Calculated properties

| Formula | Space group | System | Method | Energy at which optical absorption first reaches 10 per micrometre [eV] | 589 nm reflectivity [%] | Real refractive index (589 nm) | k at 589 nm | Real refractive index (193 nm) | k at 193 nm |
|---|---|---|---|---|---|---|---|---|---|
| Al3Ga3N5P | P1 | - | LAK | 4.523 | 16.71 | 2.383 | 0.000 | 2.825 | 1.159 |
| Sn4Ge6S2Te5Se3 | Pm | - | optB86b-vdW | 0.860 | 68.35 | 4.474 | 5.155 | 1.020 | 1.980 |
| SiSTe | P21/c | - | LAK | 2.816 | 21.68 | 2.743 | 0.000 | 2.231 | 1.665 |
| SiSbTe3 | R-3 | - | rev-vdW-DF2 | 1.201 | 53.71 | 4.932 | 2.726 | 1.093 | 1.979 |
| Ca2MgS3 | Immm | - | TASK | 5.080 | 12.35 | 2.083 | 0.000 | 2.576 | 0.870 |
| In4Al2P2Sb3As | Pm | - | TPSSh | 2.164 | 35.07 | 3.855 | 0.424 | 1.134 | 2.546 |
| stannite copper cadmium tin sulphide | - | cadmium-site germanium (Ge_Cd), 1/4 substitution | DFT (r2SCAN) | 1.481 | 25.11 | 2.799 | 0.720 | 2.230 | 1.861 |
| ordered BaSn0.5Si0.5S3 | C2 | - | mBJ | 3.722 | 14.65 | 2.240 | 0.000 | 2.479 | 1.297 |